We ran DFT (r2SCAN) on an In atom (bonded to 6 O; 3.13 Å from the defect) at an O vacancy holding two H (charge 0; as two H on metals; the missing O was bonded to 2 Ga and 1 Zn; nearest metals Ga at 1.7 Å, Ga at 1.9 Å, Zn at 2.0 Å, Zn at 3.8 Å and In at 3.9 Å) in amorphous-phase InGaZnO4 (remark: such values missed their lab check, which had only other elements; a learned potential made the glass) and found that its ¹¹⁵In C_Q is 122 MHz and its η_Q is 0.63. When the reaction Mo(N(CH3)2)4(g) + 8 HCOOH(g) → Mo(s) + 16 CO(g) + 20 H2(g) + 2 N2(g) is calculated with optB88-vdW//rev-vdW-DF2 (remark: this method missed its lab check, putting depositions too far uphill), the E_elec(products) − E_elec(reactants) is 21.12 eV, the Gibbs free energy of reaction at 200 °C and 1 bar partial pressure of each gas is -2.46 eV, the Gibbs free energy of reaction at 300 °C and 1 bar partial pressure of each gas is -6.35 eV and the Gibbs free energy of reaction at 400 °C and 1 bar partial pressure of each gas is -10.27 eV.